First-principles data

| compound | space group | case | functional | average nearest-neighbor distance [Å] | min. Ta–1NN distance [Å] | longest Ta–neighbour distance in the first coordination sphere [Å] |
|---|---|---|---|---|---|---|
| Ta2O5 | Cm | +4.5% uniaxial strain along [001], other dimensions held | GGA-PBE | 1.946 | 1.838 | 2.313 |